Ba2SnTeS6 (space group #31) / r²SCAN / mean electron effective mass 0.61 m_e
NaLi3Mn2Br4Cl4 (space group #6) / GGA-PBEsol (remark: doubtful) / mean electron effective mass 1.82 m_e
Rb2Cu2ZrS4 (space group #12) / MVS (remark: doubtful: the gap is so narrow that the bands may be inverted) / mean electron effective mass 0.56 m_e
Al2Si2SO5 (space group Cm) / LDA (remark: doubtful) / mean electron effective mass 1.31 m_e
WSTe (space group #160), atomically thin sheet, 2L / HISS / mean electron effective mass 0.51 m_e
CaAu2GeS2Se2 (space group #5) / PBEsol+D3(BJ) / mean electron effective mass 0.34 m_e
GaAl2B2N5 (space group #44) / TM / mean electron effective mass 0.42 m_e
Cd3HgSe4 (space group Amm2) / HSE12 / mean electron effective mass 0.09 m_e
ordered PbS0.8Se0.2 (space group #87) / r²SCAN / mean electron effective mass 0.17 m_e
Ba3SrCa4Sn4 (space group #6) / r²SCAN / mean electron effective mass 0.26 m_e
CsVCl6 (space group C2/m) / r²SCAN (remark: doubtful) / mean electron effective mass 2.10 m_e
Ti3Pt2NiSi3 (space group #44) / GGA-PBEsol (remark: doubtful) / mean electron effective mass 1.49 m_e
PbCl3 (space group Fm-3m) / MGGAC / mean electron effective mass 0.26 m_e
Li2BaSiSTeSe2 (space group #8) / GGA-PBEsol / mean electron effective mass 0.39 m_e
Lu2S2Te (space group Immm) / SG4 / mean electron effective mass 0.32 m_e
AgGaSe2 (space group #33) / r²SCAN / mean electron effective mass 0.10 m_e
MgSnSi2O6 (space group #146), atomically thin sheet, 2L / r²SCAN-L (remark: doubtful) / mean electron effective mass 1.20 m_e
Mg4SnTeSe4 (space group Cm) / GGA-PBEsol (remark: doubtful) / mean electron effective mass 0.94 m_e
K2HfF6 (space group #189) / LDA / mean electron effective mass 0.66 m_e
Na2PdH6 (space group #225) / GGA-PBEsol / mean electron effective mass 0.41 m_e
Po6Bi2As4Se3 (space group #12) / r²SCAN+D3(BJ) (remark: doubtful: the gap is so narrow that the bands may be inverted) / mean electron effective mass 0.05 m_e
AgZnGaTe3 (space group #8) / mTASK / mean electron effective mass 0.12 m_e
Ga4AlP3As2 (space group #160) / TM / mean electron effective mass 0.37 m_e
Ga8S8TeSe3 (space group #25) / r²SCAN / mean electron effective mass 0.47 m_e
Ca3V2O8 (space group #12) / SCAN / mean electron effective mass 2.11 m_e
YGaI4 (space group C2/m), sheet, 1 layer / LDA (remark: doubtful) / mean electron effective mass 0.59 m_e
Ac4O4Br3Cl (space group #107) / GGA-PBEsol / mean electron effective mass 0.49 m_e
ordered GaSe0.75S0.25 (space group #12) / HSE06+D3(BJ) (remark: doubtful) / mean electron effective mass 0.47 m_e
Ra2BiSb3O12 (space group #5) / GGA-PBEsol / mean electron effective mass 0.48 m_e
Rb2SnI6 (space group #14) / PBEsol+D3(BJ) (remark: doubtful: it relaxed to a cell whose proportions differ from the given one's by over 8%) / mean electron effective mass 0.22 m_e
Ra2TeH2 (space group #139) / HSEsol / mean electron effective mass 0.35 m_e
SrAsO3 (space group #12) / mTASK (remark: doubtful) / mean electron effective mass 0.25 m_e